First-principles data

We ran EAM (force field) on Mg2Pb (Fm-3m) (-3% uniaxial strain along [001]) and found that its lowest optical-branch frequency at the BZ center (negative for an imaginary mode) is 151.2 1/cm. When MnVCS (P3m1) is calculated with PBEsol, the magnetic moment per atom is 0.42 μB per atom.